| Compound | Space group | Functional | Result |
|---|---|---|---|
| Y2W4Zn3C3 | C2/c | r²SCAN | Y 4d PDOS per atom integrated over occupied states 2.4; Y 4d-band center vs. EF (occupied states) -2.96 eV; W 5d PDOS per atom integrated over occupied states 5.0; W 5d-band center vs. EF (occupied states) -3.46 eV; Zn 3d PDOS per atom integrated over occupied states 9.9; Zn 3d-band center vs. EF (occupied states) -7.35 eV |
| PuB₁₂ | Fm3̄m, cubic | r²SCAN | atomic volume 8.0 A^3/atom |